Computed values

CeCuPb (P63/mmc) by SevenNet-0 (machine-learned potential) => elastic tensor component C44 22.73 GPa, polycrystalline Poisson's ratio ν (Hill average) 0.359, polycrystalline longitudinal sound velocity 2.811 km/s, isotropic aggregate V_S 1.318 km/s, Debye temperature Θ_D from the average sound velocity 152.3 K
FeRh2Al3 (P4/mmm) by MACE-MPA-0 (machine-learned potential) => elastic tensor component C44 127.4 GPa, polycrystalline Poisson's ratio ν (Hill average) 0.248, polycrystalline longitudinal sound velocity 6.888 km/s, isotropic aggregate V_S 3.988 km/s, Debye temperature Θ_D from the average sound velocity 562.0 K
La2PbI2 (R-3m) by PET-OMat-S+D3(BJ) (machine-learned potential) => elastic tensor component C44 10.80 GPa, polycrystalline Poisson's ratio ν (Hill average) 0.288
ZnAl2GeN4 (I-42m) by PET-MAD-S 1.6 (machine-learned potential) => elastic tensor component C44 174.4 GPa, polycrystalline Poisson's ratio ν (Hill average) 0.244, polycrystalline longitudinal sound velocity 8.635 km/s, isotropic aggregate V_S 5.025 km/s, Debye temperature Θ_D from the average sound velocity 749.5 K